First-principles data

| Formula | Space group | System | Theory | Remark | Result |
|---|---|---|---|---|---|
| the reaction NH2* → NH* + H* on Al-terminated θ-CuAl2(001) | - | - | harmonic transition-state theory on r²SCAN+rVV10//rev-vdW-DF2 | the same calculation in rev-vdW-DF2 missed its lab check on barriers | log10(k$_{f}$/s⁻¹) at 200 °C 0.2; log10(k$_{f}$/s⁻¹) at 300 °C 2.5; log10(k$_{f}$/s⁻¹) at 400 °C 4.1; base-10 logarithm of the per-site reverse rate constant in s⁻¹ at 300 °C and unit coverages 1.0 |
| low-density amorphous InGaZnO$_{4}$ (5.53 g/cm³) | - | O atom (bonded to 1 In, 2 Ga and 1 Zn; 3.70 Å from the defect) at interstitial H (charge +1; as a hydroxyl; nearest metals In at 2.6 Å, In at 2.6 Å, In at 2.7 Å, Ga at 2.8 Å and Ga at 2.8 Å) | r2SCAN | such values missed their lab check; a learned potential made the glass; includes a lasting rearrangement of the glass | ¹⁷O C_Q -2.52 MHz; electric field gradient asymmetry parameter 0.52 |
| gas-phase dissociation Al(NMe2)3⁺ → Al(NMe2)2⁺ + NMe2 | - | - | ωB97M-V//ωB97X-D3(BJ) | not checked against measurements | energy of dissociation at 0 K 2.68 eV |
| Si | Fd$\bar{3}$m, #227 | cleavage along a (111) plane doped with P at Si sites, phosphorus sheet concentration 1.95/nm², equivalent to 1 in every 4 primitive planar cells, neutral supercell, split at an interlayer distance of 2.36 Å | r2SCAN | not checked against measurements; may depend on the slab's thickness; less certain, as the guest may lift the face's reconstruction | E$_{seg}$ per P atom (bulk → relaxed cleavage surface, negative values weaken cohesion) -1.44 eV; relaxed (W$_{sep}$ − W$_{sep}$,pure)/W$_{sep}$,pure -14.8 %; ideal work of separation to form two relaxed surfaces 2.58 J m⁻² |